Computed values

- HfTiZr2S8 in C222, +1.5% biaxial strain in the (100) plane: DFT-PBE maximum distance from Hf to its first-shell neighbors 2.563 Å, relative change in the (100) interplanar spacing -1.269 %